{"formula": "cubic V3Ni", "sg": "Pm-3n", "case": "Zr(V) defect, sublattice concentration 1/24", "xc": "N12", "near-Fermi-level density of states (DOS, window half-width ≈ 0.4 eV) [states/eV per atom]": 1.338}
{"formula": "EuPtSi", "sg": "P213", "case": "neutral Pt vacancy, 24-atom cell", "xc": "DFT (PBEsol)", "near-Fermi-level density of states (DOS, window half-width ≈ 0.4 eV) [states/eV per atom]": 2.564, "electron spin polarization in an energy window around E_F [%]": 87.30, "total magnetic moment per cell [μB]": 55.38, "largest single-site spin moment (m_max) [μB]": 6.781}
{"formula": "trigonal Ta2W2SSe7", "sg": "P3m1", "case": "Bi(Se) defect (site 3 of 7), sublattice concentration 1/21", "xc": "HSE06+D3(BJ)", "near-Fermi-level density of states (DOS, window half-width ≈ 0.4 eV) [states/eV per atom]": 0.420}
{"formula": "monoclinic Hf2ZrNbS8", "sg": "Pm", "case": "neutral v(S) defect (site 5 of 8), 24-atom simulation cell", "xc": "DFT-LDA", "near-Fermi-level density of states (DOS, window half-width ≈ 0.4 eV) [states/eV per atom]": 0.491}
{"formula": "trigonal Sc3Rh2PdGa3", "sg": "P31m", "case": "neutral Pd(Sc) defect, 27-atom simulation cell", "xc": "optB88-vdW", "near-Fermi-level density of states (DOS, window half-width ≈ 0.4 eV) [states/eV per atom]": 0.595}
{"formula": "Ta4MoSe10", "sg": "Cm", "case": "Bi substituting for Ta (site 3 of 4), 1 in 12", "xc": "rVV10", "near-Fermi-level density of states (DOS, window half-width ≈ 0.4 eV) [states/eV per atom]": 0.529}
{"formula": "ε-tantalum mononitride", "sg": "P-62m", "case": "Ag(Ta) defect (3-fold site), dopant: Ag, 11.1%", "xc": "HISS", "near-Fermi-level density of states (DOS, window half-width ≈ 0.4 eV) [states/eV per atom]": 0.172}
{"formula": "orthorhombic Y3Sn7", "sg": "Cmmm", "xc": "HSE06 hybrid DFT", "near-Fermi-level density of states (DOS, window half-width ≈ 0.4 eV) [states/eV per atom]": 0.343}
{"formula": "cubic Mo15Co", "sg": "Pm-3m", "case": "neutral Co(Mo) defect (site 1 of 4), 32-atom simulation cell", "xc": "r2SCAN meta-GGA", "near-Fermi-level density of states (DOS, window half-width ≈ 0.4 eV) [states/eV per atom]": 0.668, "electron spin polarization in an energy window around E_F [%]": 7.64, "total magnetic moment per cell [μB]": 7.194, "largest single-site spin moment (m_max) [μB]": 1.867}
{"formula": "Ru5Rh", "sg": "C2/m", "case": "neutral Rh vacancy, 36-atom cell", "xc": "BEEF-vdW", "near-Fermi-level density of states (DOS, window half-width ≈ 0.4 eV) [states/eV per atom]": 0.965}
{"formula": "rhombohedral Hf12Zn11CoN4", "sg": "R3m", "xc": "r2SCAN meta-GGA", "remark": "doubtful: the average over energy may be far from the value at the Fermi level itself, and can even change the other way", "near-Fermi-level density of states (DOS, window half-width ≈ 0.4 eV) [states/eV per atom]": 0.535}
{"formula": "tetragonal MoFePt14", "sg": "P4/mmm", "case": "neutral v(Pt) defect (site 4 of 5), 32-atom simulation cell", "xc": "HSE06 hybrid DFT", "near-Fermi-level density of states (DOS, window half-width ≈ 0.4 eV) [states/eV per atom]": 0.630, "electron spin polarization in an energy window around E_F [%]": -15.60, "total magnetic moment per cell [μB]": 13.65, "largest single-site spin moment (m_max) [μB]": 3.851}